[PBE] WSSe (R3m), sheet, 2 layers (remark: doubtful): electron affinity = 4.6 eV
[PBE] α-quartz silica, (0001) slab, t_film = 5.5 Å: electron affinity = 4.6 eV [measured: SiO2 (phase not stated): electron affinity = 0.9 eV]
[PBEsol] CGePbSi (P3m1), (112̄0) slab, t_film = 3.8 Å: electron affinity = 3.9 eV
[HSE03] TiO2 (Pnma), (010) surface, 5.7 Å film: electron affinity = 4.1 eV [measured: TiO2 (rutile, P42/mnm): electron affinity = 3.9 eV (approximate)]
[HSE06@PBE] Al₂GaN₃ (P3̄m1), (112̄0) slab, t_film = 8.7 Å: electron affinity = 3.8 eV
[PBE] ordered Cd₀.₅Hg₀.₅S (P3m1), (112̄0) slab, t_film = 6.3 Å: electron affinity = 4.3 eV
[rSCAN] aluminum nitride, (101̄0) slab, t_film = 13.5 Å: electron affinity = 2.8 eV [measured: AlN (P63mc): electron affinity = 1.9 eV]
[PBE] CSi2 (Imma), (110) surface, 6.4 Å film: electron affinity = 4.9 eV
[HSE03] boron nitride (Fmm2), 2D form, 3 monolayers: electron affinity = 1.5 eV [measured: BN (cubic, F-43m): electron affinity = -0.3 eV]
[LDA] orthorhombic magnesium silicon nitride (Pna2₁), (100) slab, t_film = 10.6 Å: electron affinity = 2.9 eV
[HSE06] rock-salt BaTe (Fm-3m), (110) surface, 12.5 Å film: electron affinity = 2.4 eV [measured: BaTe (cubic, Fm-3m): electron affinity = 1.43 eV (298 K)]
[r²SCAN+rVV10] HfO2 (Pca21), (100) surface, 5.2 Å film: electron affinity = 3.2 eV [measured: HfO2 (phase not stated): electron affinity = 2.5 eV]
[PBE] SnGeS4, neutral Sn vacancy in a sheet, 24-atom cell: electron affinity = 4.6 eV
[PBEsol] CuS₃Ta (Pnma), (001) slab, t_film = 17.5 Å: electron affinity = 5.2 eV
[HSE06@PBE] β-gallium(II) sulfide (P6₃/mmc), 2D form, 1 ML: electron affinity = 3.5 eV
[PBEsol] metacinnabar (mercury sulfide), (110) slab, t_film = 16.7 Å: electron affinity = 5.3 eV